Simulation summary

HfSnO4 in P21/m, (0 1 0) slab, 7.0 Å thick film
functional: GGA-PBE
surface formation energy: 0.95 J m⁻²

Fe in Fm-3m, (0 0 1) slab, 3.4 Å thick film
functional: GGA-PBEsol
remark: doubtful
largest on-site spin moment: 2.593 Bohr magnetons

Ge4Se3Te in Cmc21, sheet, 1L
functional: LDA
E_vac − E_CBM: 3.71 eV

LiTaO3 in Cmcm, (1 0 0) slab, 9.9 Å thick film
functional: LDA
remark: doubtful: it includes the strain energy of another functional's geometry
surface formation energy: 0.40 J m⁻²

Ge4SeS3, sheet
functional: GGA-PBE
remark: doubtful: it includes the strain energy of another functional's geometry
enthalpy of mixing from the two-dimensional end members GeSe and GeS of the same structure type: 3.528 meV per atom

Al3GaO6 in R3, Si substituting for Ga, 1 in 4
functional: MACE-MPA-0 (machine-learned potential)
ΔE_sub: -0.77 eV

Cs4Tl3InI8 in P-3m1
functional: PET-OMAD-S (machine-learned potential)
E_form: -1.14 eV/atom

Ga2AlAs2P in I-4m2, V_Ga^{×} center, simulation box of 30 atoms
functional: SCAN
remark: doubtful: the moment doesn't fit the electron count, so bands are partly filled on this k-mesh
total spin magnetic moment of the cell: 2.778 Bohr magnetons
largest on-site spin moment: 0.198 Bohr magnetons